Simulation summary

CaRu₂SiAs in I4mm; DFT-r2SCAN; field gradient Vzz (Ca): -2.95 ×10²¹ V/m²; field gradient's asymmetry (Ca): 0.00; quadrupole coupling size (Ca): 2.91 MHz; highest NQR line (Ca): 0.624 MHz; field gradient Vzz (Ru): 4.48 ×10²¹ V/m²; field gradient's asymmetry (Ru): 0.74
Sc₂FeSnC in P4/mmm; DFT-r2SCAN; field gradient Vzz (Sc): -8.11 ×10²¹ V/m²; field gradient's asymmetry (Sc): 0.12; quadrupole coupling size (Sc): 43.1 MHz; highest NQR line (Sc): 9.23 MHz; field gradient Vzz (Fe): -7.04 ×10²¹ V/m²; field gradient's asymmetry (Fe): 0.28
scheelite-type NH₄TcO₄; r2SCAN+rVV10; field gradient Vzz (N): -0.22 ×10²¹ V/m²; field gradient's asymmetry (N): 0.00; quadrupole coupling size (N): 0.111 MHz; highest NQR line (N): 0.083 MHz; field gradient Vzz (H): 3.01 ×10²¹ V/m²; field gradient's asymmetry (H): 0.02
FrCu₂IBr₂ in P2₁/m; r2SCAN+rVV10; field gradient Vzz (I): -21.5 ×10²¹ V/m²; field gradient's asymmetry (I): 0.67; quadrupole coupling size (I): 358 MHz; highest NQR line (I): 100 MHz